Compound	Space group	System	Method	Remark	Result
fluorinated m-ZrO<sub>2</sub>(-111) with 18.0 F/nm²	-	ligand transfer F* + Ga(CH3)3 → CH3* + GaF(CH3)2, which hands CH3 to a top Zr atom (originally bonded to 5 F and 3 O), 1.33 nm² cell	transition-state theory on HSE06-D3(BJ)//r²SCAN+rVV10	r2SCAN+rVV10 missed its lab check on barriers; a lower path may exist; the products lie above the transition state; the starting site has a lower form; the surface is metastable, as it has a lower form	log10 r (r in s⁻¹ per free site) from the gas phase at 1 Torr, 150 °C -1.6; log10 r (r in s⁻¹ per free site) from the gas phase at 1 Torr, 250 °C -1.4; log10 r (r in s⁻¹ per free site) from the gas phase at 1 Torr, 350 °C -1.2; log10 k (k in s⁻¹) at 150 °C, starting from the adsorbed state 3.7; log10 k (k in s⁻¹) at 250 °C, starting from the adsorbed state 5.1; log10 k (k in s⁻¹) at 350 °C, starting from the adsorbed state 6.1
gaseous PMe2(OtBu)	-	name: (tert-butoxy)dimethylphosphine	binary-encounter-Bethe (BEB) theory on G0W0 levels//ωB97X-D3(BJ)	not checked against measurements	total electron-impact ionization cross section at 70 eV 23.7 Å²; total electron-impact ionization cross section at 100 eV 22.9 Å²; total electron-impact ionization cross section at 200 eV 18.0 Å²; total electron-impact ionization cross section at 500 eV 10.5 Å²; total electron-impact ionization cross section at 1000 eV 6.33 Å²
cubic lanthanum(III) oxide	Ia-3	palladium interstitial defect	DD-RSH-CAM	a lower state may be missing; this method missed its lab check on levels	ZPL (h⁺ capture at q = 0) 3.23 eV; reorganization energy for hole capture by the q = 0 defect 1.49 eV; PL band maximum ħω_max for radiative capture of a VBM hole in charge state 0 1.74 eV; emission FWHM at room temperature for hole capture in charge state 0 0.71 eV
CuAl2	I4/mcm	randomly placed Re atoms on Cu sites, 2.9 per 100 lattice sites, or 9% of the Cu sites	PBEsol	-	N(E<sub>F</sub>) 0.35 states/(eV atom)
the reaction RuCl2(CO)3* → RuCl(CO)3* + Cl* on Al-terminated RuAl(100) precovered with 3.7 C2H5 per nm²	-	1.07 nm² cell	harmonic transition-state theory on rev-vdW-DF2	this method missed its lab check on clean surfaces' barriers; the layer rearranges into a higher form than its reference, and a lower one may exist; may be too fast, as any rise to the separated fragments isn't counted	200 °C forward rate constant, log10(k/s⁻¹) 6.8; 300 °C forward rate constant, log10(k/s⁻¹) 7.8; 400 °C forward rate constant, log10(k/s⁻¹) 8.6; log10 of the reactive uptake coefficient at 300 °C, excluding site blocking by the layer 0.0
an extra Pt atom in amorphous Ta40W35Si25	-	relaxed from the largest voids, mean over sites	r2SCAN	not checked against measurements; a learned potential made the glass; the glass settled further at some sites	formation energy in the Pt-rich limit (bulk Pt reference) -0.37 eV
monoclinic HfO<sub>2</sub>(-111) hydroxylated to 2.3 terminal OH/nm² and 2.3 bridging OH/nm²	-	reaction OH* + NH3 → NH2* + H2O (surface group's replacement), 1.31 nm² cell	RPBE//r²SCAN+rVV10	not checked against measurements	energy of adsorption of the unreacted species (exothermic taken as negative) -0.79 eV; energy of reaction ΔE<sub>r</sub> (reactants and products both separated) 0.72 eV; energy of the separated products relative to the separated reactants for the best site identified 0.62 eV; energy of the adsorbed products relative to the separated reactants, prior to desorption 0.47 eV; ΔE<sub>des</sub> (gaseous product) 0.25 eV
amorphous In-Ga-Zn-O (In:Ga:Zn = 1:3:6)	-	O atom (of a hydroxyl; neighbours Zn at 1.98 Å (which has 4 O), Zn at 2.15 Å (5 O), In at 2.33 Å (6 O); H at 0.983 Å; 0.98 Å from the defect) at interstitial H (charge +1; as a hydroxyl; nearest metals Zn at 2.4 Å, Zn at 2.4 Å, Zn at 2.5 Å, In at 2.8 Å and Ga at 2.8 Å), 1 eV broadening, energy scale calibrated to ZnO's measured peak	LAK with a full core hole on r²SCAN geometries	not checked against measurements; a learned potential made the glass; includes a lasting rearrangement of the glass	O K-edge absorption intensity at the top of peak 1 of 2 (as a cross section) 1.25 Mb; cross section at the 2nd of 2 maxima in the O K-edge NEXAFS 1.36 Mb
cubic boron monoarsenide	F-43m	boron-site nickel, net spin 3 μB at charge 0 and 2 μB at charge -1	r2SCAN	this method missed its lab check	transition level ε(−/0) measured from the VBM 0.55 eV; transition level ε(−/0) measured down from the CBM 0.82 eV
O/Cl-Ge(111) (one Cl atop every surface Ge, 0.8 O per nm²)	-	removal of one surface atom as GeCl(g), 1.25 nm² cell	RPBE//r²SCAN+rVV10	not checked against measurements; a rebuilt layer, which a real surface needn't reach; an upper bound	removal energy at the easiest site found, with any ligands taken from the surface 1.70 eV
alpha-quartz germanium oxide	-	germanium-site magnesium, net spin 0 μB at charge 0 and 1 μB at charge -1, in a metastable form at charge -1	HISS	it has rearranged away from the named sites	generalized coordinate change ΔQ, charge states 0/-1 6.70 amu^½ Å; maximum atomic displacement between charge states 0 and -1 0.93 Å
hydroxylated α-cristobalite SiO<sub>2</sub>(101) (single silanols, 4.9 OH/nm²)	-	band of the Si-O stretch of OH bonded to Si (mixed with the bend of OH bonded to Si; motion of the slab's own bonds; the higher in wavenumber of 2 such; 2 modes per cell) at the reacting site after the step Hf-O-H* + SiMe3(NMe2) → Hf-O-SiMe3* + HNMe2 (earlier: HfCl4 binds at O-H and loses Cl as HCl, then H2O replaces the grafted group's Cl with OH, releasing HCl (three times)), 1.6 nm² cell	r²SCAN+rVV10	such values missed their lab check in r2SCAN+rVV10; the product may have lower forms	lowest harmonic normal-mode frequency within the band 950 cm^-1; position of the band's highest-lying mode in the harmonic approximation 961 cm^-1; harmonic frequency (E ⊥ surface) 957 cm^-1; harmonic wavenumber ν̃ probed by an in-plane electric field 951 cm^-1
NH/TiN(111) (1 ML, bulk-continuation N sites)	-	surface N atom (bonded to 3 Ti, and to Ti of the adsorbate; 0.1 Å above the adsorbate-free surface's top heavy atom) beside the adsorbed product of the step N-TiCl3* + H → N-TiCl2* + HCl (earlier: TiCl4 binds at N-H and loses Cl as HCl), coverage 1.08 per nm²	r²SCAN+rVV10	an idealized termination; the product may have lower forms	distance from N to its nearest bonded Ti neighbour 2.03 Å; largest bond length d(N–Ti) 2.10 Å; N–Ti bond length to the adsorbate 1.83 Å
α-Al2O3	R-3c	Ir on Al's site, charge +1, spin 1/2, about C3 symmetry, nucleus: Ir with 6 O at 1.97 to 1.99 Å, part of the defect and with the most spin	PBEsol on HSE06 geometries	-	spin density integrated over the atom's Voronoi cell 0.616 electrons
TiBr<sub>2</sub>* + H* → TiBr* + HBr* reaction on the (131) facet of C54-phase TiSi<sub>2</sub> (Si/Ti-terminated, a < b < c)	-	-	harmonic transition-state theory on RPBE//rev-vdW-DF2	no saddle, and the path may rise further	log10(k<sub>f</sub>/s⁻¹) at 200 °C, per site at unit coverages -12.6; log10(k<sub>f</sub>/s⁻¹) at 300 °C, per site at unit coverages -8.0; log10(k<sub>f</sub>/s⁻¹) at 400 °C, per site at unit coverages -4.7; log10 of the backward rate constant in site⁻¹ s⁻¹ at 300 °C and unit coverages 11.0
gas-phase dissociation Pt(CO)2(py)⁻ (in loosely held pieces) → Pt(CO)(py)⁻ + CO	-	py: pyridine	ωB97M-V//ωB97X-D3(BJ)	not checked against measurements	energy change on dissociation at 0 K 0.47 eV
H_O (one H on an O site) in amorphous Ga-Sn-Zn oxide with Ga:Sn:Zn = 1:2:4	-	mean over sites	HISS	a learned potential made the glass; not checked against measurements; some of its traps are shallow in r2SCAN, and may ionise in a larger cell; at some sites another trap is over 1 eV lower	transition level ε(−/+) measured down from the CBM 0.01 eV; E<sub>CBM</sub> − ε(+1/-1), with any energy-lowering hop made in each charge state -0.13 eV
amorphous indium zinc oxide with an atomic In:Zn ratio of 1:3	-	Zn atom (bonded to 4 O; 3.83 Å from the defect) at an O vacancy (charge +2; the missing O was bonded to 2 In and 2 Zn; nearest metals In at 2.4 Å, In at 2.5 Å, Zn at 2.5 Å, Zn at 2.9 Å and Zn at 2.9 Å)	LAK on r²SCAN geometries	such values missed their lab check; a learned potential made the glass	electric quadrupole interaction constant C_Q(⁶⁷Zn) 19.0 MHz
reaction Ti(N(CH3)2)2Cl2* + H* → Ti(N(CH3)2)Cl2* + HN(CH3)2* on Si/Ti-terminated Ti5Si3(0001)	-	-	r²SCAN+rVV10//rev-vdW-DF2	this method puts whole depositions too far uphill; run without spin, with rev-vdW-DF2's change with spin added; the program warned about an electronic state	energy change of the surface reaction, each species adsorbed on its own 0.75 eV
the reaction Co(cyclo[C(CHCH3)CHCHCHCH])* → Co* + cyclo[C(CHCH3)CHCHCHCH]* on Co/Si-terminated CoSi2(110)	-	-	r²SCAN+rVV10//rev-vdW-DF2	this method puts whole depositions too far uphill; the surface itself rearranges	energy change of the surface reaction, each species adsorbed on its own -0.59 eV
water-induced Si–Si bond scission in the Si(SiH<sub>3</sub>)F<sub>2</sub>-SiH<sub>3</sub> cluster model of silicon in aqueous solution	-	6 further explicit waters, in pure water, an alternative to the lowest path found, associative path	ωB97M-V/SMD//B3LYP-D4	this method missed its lab check	largest free energy barrier at 25 °C measured from the reactants or any preceding minimum 72.1 kJ mol⁻¹
surface reaction CH<sub>2</sub>OH_ads → HCHO_ads + H_ads on single-crystal Rh(100)	-	-	rev-vdW-DF2	-	transition-state O–H bond length for the bond being broken 1.45 Å; magnitude of the TS imaginary frequency with the slab atoms held fixed 878 cm^-1; net Bader charge on the adsorbate in the activated complex -0.22 e; ZPE correction to E<sub>a</sub>,fwd -0.22 eV
ZrSi2	Cmcm	cleavage on the (010) plane, C49 structure, axes c < a < b, with a stepped cut in a cell of 3.67 × 7.37 Å	r²SCAN+rVV10 on r²SCAN geometries	not checked against measurements	relaxed W<sub>sep</sub> (two-surface total, lowest-energy r2SCAN geometry found) 3.57 J m-2
amorphous In-Ga-Zn-O (In:Ga:Zn = 3:1:2)	-	O atom (of those within 4 Å) whose 1s level changes most at an O vacancy (charge 0)	r²SCAN ΔSCF	not checked against measurements; a learned potential made the glass; some sites may ionize in a larger cell; some sites include a lasting rearrangement of the glass	mean O 1s core-level binding-energy shift over 24 sites (relative to the O mean in the defect-free film) 0.03 eV; E<sub>b</sub>(O 1s, lowest of 24 sites) − E<sub>b</sub>(O 1s, defect-free film mean) -0.52 eV; O 1s BE shift vs. the defect-free film's O mean (highest of 24 sites) 0.72 eV; 1σ spread of the O 1s core-level binding-energy shift over 24 sites 0.36 eV; ΔBE(O 1s) vs. the defect-free film's O mean, avg. of the 5 sites bonded to 3 In + 1 Zn -0.27 eV; mean O 1s core-level binding-energy shift over the 5 sites bonded to 1 In, 1 Ga and 2 Zn (relative to the O mean in the defect-free film) 0.22 eV